Calculated properties

TaTi2C in Cmmm by vdW-DF-C09 -> density of states within about 0.2 eV of the Fermi level 0.753 states/eV per atom, mean Fermi velocity 2.613 10⁵ m/s
TaPd6Zn in P4/mmm, at 3 GPa by MS-B86bl -> calculated band gap 0.00 eV